According to r2SCAN, CdSO4 (space group Cmcm) has an electron mass parallel to the a-axis of 0.42 m₀, a m_e*[010] of 0.46 m₀ and a m_e* along c of 0.47 m₀.
At the r2SCAN level, CuLuSrSeS2 (space group Cmcm) shows an electron mass parallel to the a-axis of 0.35 m₀, a m_e* along c of 1.0 m₀ and a m_e*[010] of 1.2 m₀.
According to r2SCAN, ZnCu2O4 (space group I41/a) has a m_n* parallel to the (001) plane of 5.0 m₀ and a m_e* along c of 5.4 m₀.
At the r²SCAN+U level, PdNiTlF5 (space group Imma) shows a m_e*[010] of 1.4 m₀, a m_e* along c of 1.5 m₀ and an electron mass parallel to the a-axis of 16 m₀.